{"formula": "ZrTaC2", "sg": "R-3m", "case": "Hf substituting for Zr, 1 in 8", "xc": "BEEF-vdW", "remark": "doubtful: it includes the strain energy of another functional's geometry", "substitution energy [eV]": -0.18}